Calculated properties

* CuReO4 (C2/c): r2SCAN+rVV10 formation energy -1.4 eV per atom
* tetragonal H5IrSr2 (#129): hybrid DFT (HSE06) calculated Eg 1.3 eV